Computed values

| Compound | Space group | System | measured | Theory | Remark | Result |
|---|---|---|---|---|---|---|
| TaTiHf4Si4 | P4/m | - | - | DFT-PBEsol | - | volume 16.8 Å³ per atom |
| Co4Si | I4/m | -1.5% uniaxial strain along [001] | - | MACE-MPA-0 (machine-learned potential) | - | volume 10.7 Å³ per atom |
| In2Ga3NAs4 | R3m | +2% biaxial strain in the (0001) plane | - | DFT-r2SCAN | - | lattice constant a 4.055 Å; lattice constant c 48.37 Å; density 5.442 g/cm³; mean distance to the nearest neighbour 2.357 Å; shortest distance from In to its first shell of neighbours 2.402 Å; longest distance from In to its first shell of neighbours 2.651 Å |
| LiLu2RuO6 | P21/c | on the lattice of LiLa2RuO6 | - | SOGGA | - | net moment 0.30 μB per atom |
| EuLaZn3In | P3m1 | - | - | DFT-r2SCAN | - | bulk modulus 45 GPa |
| ScAu | P4/nmm | - | ScAu (CsCl type, Pm-3m): band gap 0 eV (a metal, no gap) | DFT-HSE06 | - | calculated band gap 0.00 eV |
| carbon diselenide | Cmce | at 3 GPa | - | rVV10 | without LO-TO splitting | top optical phonon 1229 cm⁻¹ |
| Cd3GeN | Pm-3m | - | - | DFT-PBEsol | - | volume 18.5 Å³ per atom |
| Ca2AgAl7 | P-4m2 | - | - | DFT-HSE06 | - | calculated band gap 0.00 eV |
| TiW2N3 | R32 | - | - | PET-MAD-S 1.6 (machine-learned potential) | - | energy of formation -0.90 eV per atom |
| SiSn | P63mc | - | - | DFT-PBEsol | doubtful: the gap is so narrow that the bands may be crossed or inverted | calculated band gap 0.12 eV |
| MnPt2Ga | P4/mmm | - | - | DFT-PBEsol | not the ground state | density of states within about 0.2 eV of the Fermi level 0.278 states/eV per atom; mean Fermi velocity 4.636 10⁵ m/s; spin polarisation near the Fermi level -65.60 %; shear modulus (Hill average) 86.51 GPa; Young's modulus (Hill average) 227.8 GPa; elastic constant C11 293.1 GPa |